formula & space group & system & functional & remark & result & measured \\
\hline
Sb2Se & P-3m1 & Ge substituting for Sb (site 3 of 3), 1 in 24 & LDA & doubtful: it includes the strain energy of another functional's geometry & energy of substitution 0.43 eV & - \\
MoW$_{3}$Se$_{4}$Te$_{4}$ & P-6m2 & - & r2SCAN0 & - & theoretical largest energy gap near the Fermi level 1.419 eV; theoretical energy gap between occupied and unoccupied states 1.419 eV & - \\
TaWAs$_{3}$(100) & C2/m & film thickness 5.5 Å & PBEsol & - & N(E) within ~0.2 eV of E$_{F}$ 0.571 states/eV per atom & - \\
Pd$_{5}$Pt(11-20) & P-6m2 & film thickness 4.1 Å & PET-OMAD-S (machine-learned potential) & - & surface energy σ 1.91 J m⁻² & - \\
Sn$_{3}$GaCo$_{2}$ & Fmm2 & - & LDA & doubtful: it includes the strain energy of another functional's geometry & mixing enthalpy with respect to I4/mcm CoSn$_{2}$ and I4/mcm CoGa$_{2}$ 34.26 meV atom⁻¹ & - \\
Co$_{4}$IrZr & F-43m & Zn substitutional on Co, sublattice concentration 1/16 & HSE06 & doubtful: it includes the strain energy of another functional's geometry & energy of substitution -1.05 eV & - \\
ScYSe$_{2}$(10-10) & P-3m1 & film thickness 9.9 Å & HSE06 & doubtful & N(E) within ~0.2 eV of E$_{F}$ 0.545 states/eV per atom & - \\
hexagonal InNi$_{3}$(0001) & - & film thickness 6.2 Å & PBEsol & doubtful & spin polarization P close to the Fermi level -54.10 % & - \\
AuMgSb(110) & F-43m & film thickness 11.4 Å & r²SCAN & - & mean nearest-neighbour (NN) spacing 2.743 angstrom; slab thickness d between the centres of the outermost atoms 9.563 angstrom; separation of the closest pair of atoms 2.619 angstrom & - \\
Zr3MoRu2Si3 & Cm & - & r2SCAN+SOC & - & N(E) within ~0.4 eV of E$_{F}$ 0.342 states/eV per atom & - \\
ordered Zr$_{0.5}$Ti$_{1.5}$Ge & Fmm2 & - & r²SCAN & - & length of lattice vector a 5.304 angstrom; lattice parameter b 5.305 angstrom; lattice parameter c 14.68 angstrom; calculated density 6.114 g/cm³; mean nearest-neighbour (NN) spacing 2.697 angstrom; average distance from Zr to its 5 nearest neighbors 2.736 angstrom & - \\
Cu$_{6}$Ni$_{6}$AgCo$_{2}$ & Fmm2 & - & EAM (force field) & - & atomic volume 11.8 Å³ per atom & - \\
ordered Hf$_{0.25}$Zr$_{0.75}$N & P4/mmm & - & r²SCAN & - & theoretical electronic band gap 0.00 eV & - \\
Ni$_{4}$Pt$_{5}$Co$_{4}$ & P-1 & Ga substitutional on Co, sublattice concentration 1/8 & r²SCAN & - & N(E) within ~0.4 eV of E$_{F}$ 0.826 states/eV per atom; spin polarization P close to the Fermi level -59.68 %; total spin moment m$_{s}$ of the cell 22.98 μB; maximum spin magnetic moment on a single atom 2.102 μB & - \\
Mg2Cd5HgTe8 & Cm & Sb substituting for Te (site 4 of 6), 6.25% Sb & MGGAC & doubtful: the moment doesn't fit the electron count, so bands are partly filled on this k-mesh & total spin moment m$_{s}$ of the cell 0.819 μB; maximum spin magnetic moment on a single atom 0.197 μB & - \\
Al$_{4}$Ru$_{5}$Ti(110) & P4/mmm & film thickness 6.4 Å & HISS & - & theoretical electronic band gap 0.00 eV & - \\
perovskite AlTi$_{3}$C & - & Br substitutional on C, 25% Br substitution & PBEsol+DMFT & - & largest persistent d-electron local moment in the paramagnet 0.176 μB; max. instantaneous d moment 1.656 μB & - \\
ilmenite TiNiO$_{3}$ & R-3 & As substitutional on Ni, sublattice concentration 1/8 & r2SCAN+rVV10 & not the ground state & energy of substitution 2.72 eV & - \\
ZnSrO$_{2}$(010) & Pnma & film thickness 6.6 Å & HSE12 & - & EA 2.56 eV & - \\
GaRh$_{2}$Hf & I4/mmm & neutral Rh monovacancy, 32-atom simulation cell & r²SCAN & - & average outward relaxation of the first-neighbor shell around the defect -0.028 angstrom; maximum host-atom displacement Δr$_{max}$ 0.089 angstrom & - \\
Nb$_{10}$C$_{7}$(010) & C2/m & film thickness 15.5 Å & PBEsol & - & mean nearest-neighbour (NN) spacing 2.117 angstrom; slab thickness d between the centres of the outermost atoms 13.85 angstrom; separation of the closest pair of atoms 2.030 angstrom & - \\
Pd$_{3}$SrP & Pm & Se substitutional on P, sublattice concentration 1/6 & HSE06 & - & N(E) within ~0.4 eV of E$_{F}$ 0.247 states/eV per atom & - \\
Ni3Sn-type Pt$_{3}$U & - & - & HSE06 & - & N(E) within ~0.2 eV of E$_{F}$ 0.515 states/eV per atom; spin polarization P close to the Fermi level 67.55 %; maximum spin magnetic moment on a single atom 1.577 μB & ordered moment 0.02 μB (for U, neutron diffraction) \\
IrLaMgSi$_{2}$ & I-4m2 & - & HSE03 & - & N(E) within ~0.2 eV of E$_{F}$ 0.340 states/eV per atom & - \\
Ag$_{4}$Pd$_{5}$Pt(110) & P4/mmm & film thickness 5.9 Å & PBEsol & - & N(E) within ~0.2 eV of E$_{F}$ 0.993 states/eV per atom & - \\
HfY$_{2}$P$_{3}$ & I4/mmm & - & PBEsol & - & N(E) within ~0.2 eV of E$_{F}$ 0.242 states/eV per atom; Voigt–Reuss–Hill shear modulus 73.92 GPa; E$_{Hill}$ 181.2 GPa; stiffness matrix element C11 200.5 GPa; stiffness matrix element C12 98.62 GPa; stiffness matrix element C13 28.25 GPa & - \\
TiS2 & - & Cl substituting for S in a sheet, 1 in 24 & GFN1-xTB (tight binding) & - & theoretical largest energy gap near the Fermi level 0.672 eV; theoretical energy gap between occupied and unoccupied states 0.000 eV & - \\
IrCo2Al4 & R-3m & (0001) surface, 6.5 Å film & rev-vdW-DF2 & doubtful: it includes the strain energy of another functional's geometry & surface energy σ 1.96 J m⁻² & - \\
Te$_{2}$O$_{3}$F$_{2}$ & P-1 & Se substitutional on O (site 3 of 3), sublattice concentration 1/12 & r2SCAN+D3(BJ) & - & energy of substitution 3.12 eV & - \\
Ru$_{4}$Fe$_{2}$Ti$_{3}$Si$_{3}$ & Imm2 & - & vdW-DF2 & doubtful: the gap is so narrow that the bands may be inverted & effective mass of electrons 1.62 mₑ & - \\
SnRu$_{5}$Ti$_{4}$(110) & P4/mmm & film thickness 6.5 Å & r²SCAN & - & mean nearest-neighbour (NN) spacing 2.578 angstrom; slab thickness d between the centres of the outermost atoms 5.374 angstrom; separation of the closest pair of atoms 2.535 angstrom & - \\
Fe$_{6}$V$_{7}$(10-11) & R-3m & film thickness 4.0 Å & PBEsol+DMFT & - & largest persistent d-electron local moment in the paramagnet 1.645 μB; max. instantaneous d moment 2.303 μB; quasiparticle mass enhancement 2.724 & - \\